DFT results

Hg3STe2 [C2, #5]
functional: HSE06
volume: 32 Å³ per atom

SrZnSb [P63/mmc]
functional: r2SCAN+rVV10
density of states within about 0.2 eV of the Fermi level: 0.447 states/eV per atom